First-principles data

CCSD(T)//ωB97X-D3(BJ) run on the gas-phase dissociative ionization e⁻ + GaMe(SH) → Ga(SH) + CH3⁺ + 2 e⁻ (remark: not checked against measurements) finished: thermochemical threshold energy at 0 K = 10.92 eV
ωB97M-V//ωB97X-D3(BJ) run on dissociative electron ionisation of an isolated MoH(CO)4 molecule giving neutral Mo(CO)4, H⁺ and 2 outgoing electrons (remark: not checked against measurements) finished: thermochemical threshold energy at 0 K = 15.25 eV
B2GP-PLYP-D3(BJ)//ωB97X-D3(BJ) run on the gas-phase ion-pair formation e⁻ + AlCl3(C2H4) → AlCl2(C2H4)⁺ + Cl⁻ + e⁻ (remark: not checked against measurements) finished: thermochemical threshold energy at 0 K = 8.03 eV
CCSD(T)//ωB97X-D3(BJ) run on gas-phase dissociative electron attachment e⁻ + ZnMe(OH) → Zn(OH) + CH3⁻ (remark: not checked against measurements) finished: thermochemical threshold energy at 0 K = 3.28 eV
ωB97M-V//ωB97X-D3(BJ) run on the gas-phase dissociative ionization e⁻ + Rh(iPr-amd)(CO) → Rh(CO)⁺ + iPr-amd + 2 e⁻, iPr-amd: N,N'-diisopropylacetamidinato (remark: not checked against measurements) finished: thermochemical threshold energy at 0 K = 10.82 eV
ωB97M-V//ωB97X-D3(BJ) run on gas-phase ion-pair formation e⁻ + BEtCl2 → BEtCl⁺ + Cl⁻ + e⁻ (remark: not checked against measurements) finished: thermochemical threshold energy at 0 K = 8.16 eV
PBE0-D3(BJ)//ωB97X-D3(BJ) run on the gas-phase dissociative ionization e⁻ + ZnH(NMe2) → Zn(NMe2)⁺ + H + 2 e⁻ (remark: not checked against measurements) finished: thermochemical threshold energy at 0 K = 10.48 eV
CCSD(T)//ωB97X-D3(BJ) run on gas-phase dissociative ionization e⁻ + iPrNH2 → iPr⁺ + NH2 + 2 e⁻, parent molecule: isopropylamine finished: thermochemical threshold energy at 0 K = 11.02 eV